We ran r²SCAN on Mn2ZnGe (space group P4/mmm) and found that its reflectance (450 nm) is 46 %, its reflectance (550 nm) is 47 %, its reflectance (633 nm) is 49 % and its reflectance (650 nm) is 49 %.
We ran r2SCAN+rVV10 on Sr3Ir2Sb3 (space group Cmcm) and found that its states at the Fermi level is 0.54 per eV per atom.
We ran r2SCAN+U on Fr2Li2CoO4 (space group P-1) and found that its electrons per atom (filled shells, Co 3d) is 6.7, its band centre from the valence band top (filled shells, Co 3d) is -4.79 eV, its electrons per atom (filled shells, O 2p) is 5.2 and its band centre from the valence band top (filled shells, O 2p) is -1.69 eV.
When Ba2SiTe4 (space group Pnma) is calculated with r2SCAN+rVV10, the calculated least direct gap with spin-orbit coupling is 1.10 eV.
We ran r²SCAN on PtRhO4 (space group P2/m) and found that its elastic constant (C44) is 112 GPa, its elastic constant (C55) is 205 GPa, its elastic constant (C66) is 85.8 GPa, its elastic constant (C15) is 9.5 GPa, its elastic constant (C25) is -0.6 GPa and its elastic constant (C35) is 17.4 GPa.
When ScAu2Sb (space group P4/mmm) is calculated with r²SCAN, the states at the Fermi level per eV per atom of its element (Sc 3d) is 0.81, the states at the Fermi level per eV per atom of its element (Au 5d) is 0.11, the states at the Fermi level per eV per atom of its element (Sb 5s) is 0.014 and the states at the Fermi level per eV per atom of its element (Sb 5p) is 0.21.
When GaMoO4F (space group P4/nmm) is calculated with r²SCAN, the volume is 13.0 Å³/atom.
When TlPb2NpBr8 (space group P2/m) is calculated with r2SCAN+U, the electrons per atom (filled shells, Np 6d) is 1.7, the electrons per atom (filled shells, Np 5f) is 4.2, the band centre from the valence band top (filled shells, Np 5f) is -0.37 eV, the electrons per atom (filled shells, Br 4p) is 5.4 and the band centre from the valence band top (filled shells, Br 4p) is -2.27 eV.
When ordered LiSr0.5Ca0.5I3 (space group R3) is calculated with r2SCAN+rVV10, the mean Bader charge (Li) is 0.91 e, the mean Bader charge (Sr) is 1.55 e, the mean Bader charge (Ca) is 1.53 e and the mean Bader charge (I) is -0.82 e.
When NaBaEuSi3O9 (space group P212121) is calculated with r²SCAN, the other spins edge below the valence band top is 0.58 eV and the other spins edge above the conduction band bottom is 3.78 eV.
When Li3YI6 (space group C2) is calculated with r2SCAN+rVV10, the mean Bader charge (Li) is 0.91 e, the mean Bader charge (Y) is 1.98 e and the mean Bader charge (I) is -0.79 e.
We ran r²SCAN on MgTe (space group P4/nmm) and found that its r2SCAN gap without the coupling is 2.39 eV. Measurements on MgTe (phase not stated) find a band gap of 3.5 eV (approximate value).
We ran r²SCAN on GdAu2In (space group Fm-3m) (remark: metallic, and in good metals electrons carry most of the heat) and found that its bulk over shear modulus is 4.36, its longitudinal sound speed is 3.13 km/s, its transverse sound speed is 1.31 km/s, its mean sound speed is 1.49 km/s, its Debye temperature is 159 K and its minimum lattice thermal conductivity is 0.42 W/(m K).
We ran r2SCAN+rVV10 on C35H30BrFN4O4 (space group P1) and found that its distance to the next valence band is 0.24 eV.
We ran r2SCAN+U on Sr3LaMn2Ti2O12 (space group R-3m) and found that its net magnetic moment is 0.00 μB/atom.
We ran r2SCAN+rVV10 on MgInGaSe4 (space group I-4) and found that its volume is 26.4 Å³/atom.
When Ni6Sn2B (space group Fm-3m) is calculated with r²SCAN, the formation energy is -0.19 eV/atom.
We ran r²SCAN on Ti5Sb8 (space group I4122) and found that its plasma frequency is 2.18 eV, its rms Fermi velocity is 3.02 ×10⁵ m/s, its resistivity times mean free path is 34.1 ×10⁻¹⁶ Ω m², its lowest plasma frequency is 1.08 eV, its highest plasma frequency is 2.56 eV and its resistivity times mean free path along best axis is 25.2 ×10⁻¹⁶ Ω m².
When V2Co3Ru (space group Cmmm) is calculated with r²SCAN, the calculated band gap is 0.00 eV.
We ran r²SCAN on Ca2LaIn3 (space group Cmmm) and found that its states at the Fermi level per eV per atom of its element (Ca 3d) is 0.25, its states at the Fermi level per eV per atom of its element (La 5d) is 0.66, its states at the Fermi level per eV per atom of its element (La 4f) is 0.098, its states at the Fermi level per eV per atom of its element (In 5s) is 0.041 and its states at the Fermi level per eV per atom of its element (In 5p) is 0.36.
When NpSn2Cl8 (space group C2/m) is calculated with r2SCAN+rVV10, the mean Bader charge (Np) is 2.31 e, the mean Bader charge (Sn) is 1.39 e and the mean Bader charge (Cl) is -0.64 e.
We ran r2SCAN+rVV10 on NaPuSn2Te4 (space group P2/m) and found that its volume is 32.2 Å³/atom.
We ran r²SCAN on Sc2SiP (space group Cmcm) and found that its nearest neighbours (Si–Si) is 2.46 Å and its nearest neighbours (Sc–P) is 2.53 Å.
When Ba2MnZrTe5 (space group Cmc21) is calculated with r2SCAN+rVV10 shifted to the HSE06 gap, the refractive index at long wavelengths is 3.04, the electronic permittivity is 9.26, the refractive index at 589 nm is 3.61, the birefringence at long wavelengths is 0.278, the birefringence at 589 nm is 0.535 and the onset of direct absorption at 1 per μm is 1.04 eV.
We ran r²SCAN on U3Np2PuN6 (space group C2/m) and found that its states at Fermi level with spin-orbit coupling is 0.91 per eV per atom.
When C13H18O2S5 (space group C2/c) is calculated with r2SCAN+rVV10 shifted to the HSE06 gap, the refractive index at 589 nm (nearly perpendicular to the ab plane) is 1.68, the refractive index at 589 nm (at 5° from a) is 2.05 and the refractive index at 589 nm (along b) is 2.13.
When Sr5ZnIn2 (space group Pbam) is calculated with r²SCAN, the elastic constant (C44) is 17.0 GPa, the elastic constant (C55) is 20.4 GPa and the elastic constant (C66) is 16.3 GPa.
We ran HSE06 on Y7AuS5 (space group Cmcm) and found that its calculated band gap with spin-orbit coupling is 0.00 eV.
When raspite-type PbWO4 is calculated with r²SCAN, the bulk modulus is 58 GPa. In the lab, PbWO4 (I41/a) shows a bulk modulus of 67 GPa.
When Sc2PdCu2 (space group P4/mbm) is calculated with r²SCAN, the reflectance (450 nm) is 43 %, the reflectance (550 nm) is 42 %, the reflectance (633 nm) is 61 % and the reflectance (650 nm) is 63 %.
When Ag6Se2S (space group C2/c) is calculated with r²SCAN, the mean Bader charge (Ag) is 0.28 e, the mean Bader charge (Se) is -0.49 e and the mean Bader charge (S) is -0.67 e.
When LaBi3 (space group Cmcm) is calculated with r2SCAN+rVV10, the colour CIELAB (L*) is 83, the colour CIELAB (a*) is 3, the colour CIELAB (b*) is 5 and the colour CIELAB (C*) is 6.